With PET-MAD-S 1.6 (machine-learned potential), we obtain for SnZnCdSe4 (I-4, tetragonal) a Voigt–Reuss–Hill shear modulus of 18.80 GPa, a Young's modulus (Voigt–Reuss–Hill average) of 47.49 GPa, a C11 of 48.20 GPa, a C12 of 25.42 GPa, a C13 of 26.38 GPa and a C33 of 47.79 GPa. Calculations on Sr3PbTe4 (Pmmm) with PBEsol yield a Voigt–Reuss–Hill shear modulus of 21.39 GPa, a Young's modulus (Voigt–Reuss–Hill average) of 53.91 GPa, a Poisson's ratio ν_H in the Hill approximation of 0.260, a longitudinal sound velocity v_l (polycrystalline) of 3.394 km s⁻¹ and a shear sound speed (polycrystalline) of 1.933 km s⁻¹. With PET-OMat-S (machine-learned potential), we obtain for Cu2Pt3Ba (P6/mmm, hexagonal) a Voigt–Reuss–Hill shear modulus of 51.07 GPa, a Young's modulus (Voigt–Reuss–Hill average) of 133.9 GPa, a C11 of 180.9 GPa, a C12 of 83.15 GPa, a C13 of 84.08 GPa and a C33 of 202.3 GPa. With PBEsol, we obtain for TlRbK2I4 (P2/m, monoclinic) a Voigt–Reuss–Hill shear modulus of 5.97 GPa, a Young's modulus (Voigt–Reuss–Hill average) of 15.57 GPa, a Poisson's ratio ν_H in the Hill approximation of 0.303, a longitudinal sound velocity v_l (polycrystalline) of 2.257 km s⁻¹ and a shear sound speed (polycrystalline) of 1.200 km s⁻¹.